Computed values

Ga₂O₃ (amorphous), O atom (bonded to 3 Ga; 2.97 Å from the defect) at interstitial H (charge -1; as a hydroxyl; nearest metals Ga at 2.3 Å, Ga at 2.5 Å, Ga at 2.6 Å, Ga at 2.9 Å and Ga at 3.2 Å)
functional: DFT (r2SCAN)
remark: such values missed their lab check; a learned potential made the glass; metals trap two of the electrons, and in HSE06 such forms are almost never as stable as charge +1; includes a lasting rearrangement of the glass; the sign means little, as η is near 1
quadrupole coupling C_Q of ¹⁷O: -5.05 MHz
field-gradient asymmetry η: 0.94

elemental silicon, V(Si)–V(Si) center, total magnetic moment 1 μB for q = +1 and 0 μB for q = 0
functional: HISS
remark: may be a broken-symmetry spin state; this method missed its lab check
transition level above valence band (+1/0): 0.29 eV
transition level below conduction band (+1/0): 1.13 eV

amorphous Hf₀.₅Zr₀.₅O₂ film on amorphous SiO₂, Hf atom (bonded to 6 O at 2.01 to 2.40 Å; 5.9 Å into the amorphous Hf0.5Zr0.5O2 from the interface) in a stack
functional: HSE06 ΔSCF
remark: atoms' shifts narrowly missed their lab check; one small model of the interface; the frozen core made Hf's shifts 21% too large in test molecules
core-level Hf 4f binding-energy shift (relative to the mean line inside the amorphous Hf0.5Zr0.5O2): -0.24 eV

HfO₂ in the non-polar Pbcn phase with V substituting on 12.5% of cation sites and cation vacancies on 3.12% of cation sites compensating the charge, fully relaxed Hf₂₇V₄O₆₄ supercell, one special quasi-random structure
functional: r²SCAN+rVV10
effective coordination number of V: 4.2
mean bond length of V: 1.798 Å
effective coordination number of Hf: 5.7
mean bond length of Hf: 2.074 Å
effective coordination number of O: 2.6
mean bond length of O: 2.020 Å

dissociation of adsorbed SiF₃CH₃ into adsorbed SiF₂CH₃ and an adsorbed F atom on Ni-terminated δ-Ni₂Si(100) (axes b < a < c)
functional: harmonic transition-state theory on RPBE//rev-vdW-DF2
remark: the saddle is mainly another motion than the bond's breaking
log10 of the backward rate constant in s⁻¹ (300 °C, per site at unit coverages): 4.3
log10 of the reaction probability per collision from the gas (300 °C): -16.0

clean (110) facet of Mo, MoCl5 adsorbed on a full inhibitor layer of trimethoxy(phenyl)silane (bound by SiPh(OMe)3 → SiC9H13O3* + ½ H2; 1.3 per nm²), less one molecule per cell,, supercell area of 1.54 nm²
functional: r²SCAN+rVV10
remark: a better pose may have been missed; the adsorbed precursor is ionized, so this holds only at about one per cell
shortest distance from the molecule's Mo to an inhibitor's O: 2.58 Å
height of the precursor's Mo above the undisturbed layer's top heavy atom: 1.0 Å
net Bader charge of the adsorbed molecule: -0.62 e

amorphous phase of La₂Si₂O₇, reaction La-O + H2O → La-OH + H-O of one molecule with one La-O bond, one representative scissile bond (2.51 Å), attacked La centre bound to 7 O, leaving-group O bound to 1 Si and 2 La at 97° and 136° to the scissile bond
functional: r²SCAN+rVV10
remark: barely checked against measurements; a learned potential made the glass; other bonds change too; probably about 0.2 eV too low, to judge by coupled cluster on molecules; the search is unsure in glasses with a metal
transition-state energy (relative to the free gas and the empty glass): 0.22 eV
activation barrier (from the molecule's lowest state beside the bond): 0.54 eV

otherwise clean Al0.5Ga0.5N(10-10), reaction NH3(g) + CH3* → NH2* + CH4(g) (exchange with a surface group; the molecule's H atom bonds to the surface group's C atom, and the rest of the molecule stays on the surface) at a surface Ga atom, a neighbouring N bears H, 1.27 nm² cell
functional: RPBE//r²SCAN+rVV10
remark: not checked against measurements; one random arrangement of the alloy
adsorption energy before reaction (negative if bound): -1.03 eV
reaction energy (from the separated reactants to the separated products): -0.40 eV
reaction energy (from the separated reactants to the adsorbed products, before desorption): -0.27 eV
desorption energy of the gaseous product: -0.13 eV